First-principles data

Task: estimate the transition-state theory on rev-vdW-DF2//r2SCAN+rVV10 result for the reaction O-In(NMe2)2* + H2O → O-In(NMe2)(OH)* + HNMe2 (co-reactant's ligand exchange; following O-H* + In(NMe2)3 → O-In(NMe2)2* + HNMe2; the grafted In is bonded to one O and one OH of the surface) on low-cristobalite SiO2(101) carrying 4.9 single (Q³) SiOH groups per 100 Å² (1.63 nm² cell) (remark: r2SCAN+rVV10 missed its lab check on barriers; a barrierless path may exist; a lower path may exist; the products lie above the transition state; the starting surface has a lower form).
Answer: log10 of the rate constant (s⁻¹) for reaction from the adsorbed state at 100 °C 10.0, log10 of the rate constant (s⁻¹) for reaction from the adsorbed state at 200 °C 10.6, log10 of the rate constant (s⁻¹) for reaction from the adsorbed state at 300 °C 11.0 and log10 of the rate constant (s⁻¹) for reaction from the adsorbed state at 400 °C 11.3

Task: estimate the PBEsol result for niobium(III) nitride (NbN) [Fm-3m] (in uniaxial strain normal to (110), lateral lattice held) (remark: in r2SCAN the structure is unstable, or nearly so, even before it's strained).
Answer: true tensile stress at 36% strain 51.4 GPa, true tensile stress at 39% strain 51.1 GPa, true tensile stress at 42% strain 50.6 GPa and true tensile stress at 45% strain 49.9 GPa

Q: What does optB88-vdW//rev-vdW-DF2 give for the reaction Mo(C6H6)2* → Mo(C6H6)* + C6H6* on Mo(110) precovered with 9.1 CO per nm² (1.75 nm² cell) (remark: the same calculation in rev-vdW-DF2 missed its lab check on clean surfaces' barriers; the program warned about an electronic state; the barrier may be too high, as the path starts above the reactants' lowest state; the path may rise further; only an estimate, as no saddle converged)?
A: The E_TS − E_IS, with the adsorbed reactant as initial state is 0.94 eV.

Task: estimate the RPBE//rev-vdW-DF2 result for the reaction Al(CH3)2Cl* → Al(CH3)2* + Cl* on Al/Ni-terminated NiAl(110) precovered with 7.5 CH3 per nm² (0.94 nm² cell) (remark: the layer has a lower arrangement that the search missed; the barrier may be far too high, as the path may not begin at the reactant's lowest pose; the layer rearranges into a higher form than its reference, and a lower one may exist; any barrier to entering the layer is left out).
Answer: transition-state energy referenced to the vapour-phase reactant 1.92 eV

Task: estimate the r2SCAN ΔSCF result for a Zr–Zn defect pair (ZrAl–ZnAl) in wurtzite aluminium nitride [P6_3mc] (charge 0, atom: Zr with 4 N at 2.01 to 2.05 Å, part of the defect) (remark: such values missed their lab check, which had only other elements).
Answer: Zr 3d core-level binding energy shift relative to substitutional Zr on the Al site in charge state +1 -0.67 eV, initial-state Zr 3d binding-energy shift with respect to the Zr_Al defect with charge +1 -0.64 eV and core-hole screening contribution to the Zr 3d binding-energy shift with respect to substitutional Zr_Al with charge +1 -0.03 eV

Q: What does PBEsol give for CuLaP2Se6 (monolayer, CuInP2S6-type) (in a form that is antipolar, with alternate rows of cells reversed, on the polar form's lattice) (remark: not checked against measurements)?
A: The total-energy difference E_tot − E_tot(polar) is -259.00 meV per 10-atom cell.

Q: What does rev-vdW-DF2 give for the band of the rock of CH3 bonded to C (mixed with the C-C stretch of CH3 bonded to C; the 3rd highest in wavenumber of 3 such; 2 modes per cell) at the reacting site before the step O-SiH2(NHtBu)* + H2O → O-SiH2(OH)* + tBuNH2 (earlier: SiH2(NHtBu)2 binds at O-H and loses NHtBu as tBuNH2) on amorphous InGaZnO4 with 6.9 OH per nm² (1.2 nm² cell) (remark: such values missed their lab check in r2SCAN+rVV10; one small patch, and a learned potential made the glass)?
A: The intensity-weighted average harmonic wavenumber is 913 cm^-1.

Q: What does r2SCAN on r2SCAN+rVV10 geometries give for γ-InSe:P (R3m) with 6.25% of Se replaced by P (1.1 × 10^21 cm^-3) (bulk layered crystal, periodic array of neutral dopants, site beside 3 In (in its layer's lower half, along z), at the undoped r2SCAN+rVV10 lattice, site symmetry 3m, no spin-orbit coupling) (remark: not checked against measurements; another form is close in energy, and other methods may prefer it; the mass is rough, as the band is strongly mixed)?
A: The Fermi velocity relative to that of the undoped band, corrected for supercell zone folding is 0.97.

Q: What does LAK on r2SCAN geometries give for an In atom (bonded to 5 O at 2.05 to 2.34 Å) in amorphous InGaZnO_x (In/Ga/Zn molar ratio 3/1/1) (defect-free, quenched sample 5) (remark: such values missed their lab check, which had only other elements; a learned potential made the glass)?
A: The ¹¹⁵In quadrupole coupling C_Q (eQV_zz/h) is 252 MHz.

Q: What does harmonic transition-state theory on rev-vdW-DF2 give for the cleavage of CH3CH(CH3)OH* into CH3CH(CH3)O* and H* on the (111) face of rhodium predosed with 2.5 Me-amd per square nanometre (1.57 nm² cell, Me-amd: N,N'-dimethylacetamidinate) (remark: this method missed its lab check on clean surfaces' barriers; any barrier to entering the layer is left out; may be too fast, as any rise to the separated fragments isn't counted)?
A: The log10 of the unblocked reaction probability per gas-surface encounter at 300 °C (no blocking by the layer) is -2.2.

Q: What does G0W0@ωB97X-D3(BJ)//ωB97X-D3(BJ) give for gaseous Ga(NCO) (name: (isocyanato)gallium) (remark: not checked against measurements)?
A: The binding energy of occupied level 2 counted down from the HOMO, degenerate levels counted once is 10.8 eV, the binding energy of occupied level 3 counted down from the HOMO, degenerate levels counted once is 15.3 eV, the binding energy of occupied level 4 counted down from the HOMO, degenerate levels counted once is 16.6 eV, the binding energy of occupied level 5 counted down from the HOMO, degenerate levels counted once is 17.7 eV, the binding energy of occupied level 6 counted down from the HOMO, degenerate levels counted once is 26.9 eV and the binding energy of occupied level 7 counted down from the HOMO, degenerate levels counted once is 28.2 eV.

Q: What does HSE06 on r2SCAN+rVV10 geometries give for zinc blende ZnO doped with Al on 8.33% of cation sites, charge-compensated by cation vacancies on 4.17% of cation sites (stress-free, one quasi-random Zn42Al4O48 cell) (remark: this method missed its lab check)?
A: The calculated bandgap (counting any defect levels) is 2.30 eV.

Task: estimate the HSE06 on r2SCAN geometries result for a Zn atom (bonded to 4 O; 3.86 Å from the defect) at an O vacancy holding one H (charge +1; as H on metal; the missing O was bonded to 4 Zn; nearest metals Zn at 1.9 Å, Zn at 2.0 Å, Zn at 2.1 Å, Zn at 2.1 Å and Zn at 3.5 Å) in amorphous In-Zn oxide (In:Zn = 1:5) (remark: such values missed their lab check; a learned potential made the glass).
Answer: nuclear quadrupole coupling constant C_Q of ⁶⁷Zn 14.8 MHz

Q: What does rev-vdW-DF2 give for the reaction Si2H6* → 2 SiH3* on Si-terminated PtSi(011) (axes b < a < c) precovered with 15.8 Si per nm² (1.58 nm² cell) (remark: this method missed its lab check on clean surfaces' barriers; the surface itself rearranges; the layer rearranges into a lower form than its reference; the search may have missed a lower arrangement of the layer)?
A: The reverse reaction barrier with respect to separately adsorbed products is 2.47 eV.

Task: estimate the rev-vdW-DF2 result for atomic Al adsorbed on Al-terminated Al3Ta(110) precovered with 17.2 Al per nm² (1.4 nm² cell) (remark: this method missed its lab check on clean surfaces).
Answer: ΔE_f (reference: Al(s)) 0.42 eV and adsorption energy penalty vs. the clean surface (positive = weaker binding) 0.17 eV

Q: What does B3LYP-D4/C-PCM give for the second transition state in the aqueous oxidation of the Si-H bond of Si(OSiH3)(SiH3)2-H (a cluster model of silicon's native oxide) by peracetic acid with HF (3 further explicit waters, etchant at 1 mol/L, its parts already together, multistep oxidation; at this point: H-O forms, Si-H breaks, O-O breaks and 3 H transfers)?
A: The distance between the central Si and the leaving H is 1.588 Å and the imaginary frequency magnitude is 471 cm^-1.

Task: estimate the r2SCAN + transition-state theory result for H_i defect in amorphous Ga-Zn oxide, cation ratio Ga:Zn = 5:1 (174-atom sample no. 4) (remark: a learned potential made the glass; not checked against measurements).
Answer: D_H/D_D at 100 °C 1.7, D_H/D_D at 200 °C 1.6 and D_H/D_D at 300 °C 1.5

Q: What does RPBE on r2SCAN geometries give for Ir dissolved in tungsten monocarbide (WC) [P-6m2] (rich limits set by the pure elements or spontaneous vacancies, ignoring other compounds) (remark: the same calculation in r2SCAN missed its lab check; this route is in doubt)?
A: The activation energy for C-vacancy-mediated diffusion at equilibrium under W-rich conditions, referenced to the most stable site is 9.96 eV and the activation energy for C-vacancy-mediated diffusion at equilibrium under C-rich conditions, referenced to the most stable site is 11.18 eV.

Task: estimate the rev-vdW-DF2 result for an ordered monolayer of the phosphonic acid C11H25O4P (R-PO(OH)2 → RPO3H* + ½ H2, R = 11-hydroxyundecyl) on bare Ir(111) (4.49 molecules per nm², 2 per cell) (remark: not checked against measurements).
Answer: substrate workfunction (WF) before SAM deposition 5.78 eV

Task: estimate the PBEsol result for the band of the Si-C stretch of CH3 bonded to Si (one mode per cell) at the reacting site after the step SiH3CH3(g) → SiH3* + CH3* (at the two atoms of one dimer (bare Si and bare Ge)) on otherwise H-covered Si(001)-2×1 (2.4 nm² cell) (remark: not checked against measurements; the product may have lower forms; rough, from few k-points).
Answer: total in-plane IR intensity per cell (both components added) 7.0 km/mol

Task: estimate the rev-vdW-DF2//r2SCAN+rVV10 result for the removal of one surface atom as InBr2(g) on Br-covered InP(110) at a coverage of 16.3 Br atoms/nm², starting from the clean surface (1.47 nm² cell) (remark: not checked against measurements; a lower structure may exist; a rebuilt layer, which a real surface needn't reach; an upper bound).
Answer: energy required for removal at the least strongly held site found, any ligands being taken from the surface 2.63 eV

Task: estimate the G0W0@ωB97X-D3(BJ)//ωB97X-D3(BJ) result for gaseous FeI3 (name: iron triiodide) (remark: not checked against measurements).
Answer: binding energy of occupied level 13 counted down from the HOMO, degenerate levels counted once 15.2 eV, binding energy of occupied level 14 counted down from the HOMO, degenerate levels counted once 15.6 eV, binding energy of occupied level 15 counted down from the HOMO, degenerate levels counted once 20.9 eV, binding energy of occupied level 16 counted down from the HOMO, degenerate levels counted once 21.3 eV, binding energy of occupied level 17 counted down from the HOMO, degenerate levels counted once 21.4 eV and binding energy of occupied level 18 counted down from the HOMO, degenerate levels counted once 21.6 eV

Task: estimate the RPBE//rev-vdW-DF2 result for the reaction CO2* → CO* + O* on Ni/Si-terminated NiSi(111) precovered with 8.6 CO per nm² (1.16 nm² cell) (remark: any barrier to entering the layer is left out).
Answer: transition-state energy referenced to the vapour-phase reactant 0.98 eV

Task: estimate the r2SCAN-D4//ωB97X-D3(BJ) result for the reactant complex for gas-phase oxidative addition of HF to RhCl(CO) to give RhHClF(CO) (triplet) (remark: not checked against measurements).
Answer: relative enthalpy at 298 K (vs. separated reactants) -49.1 kJ/mol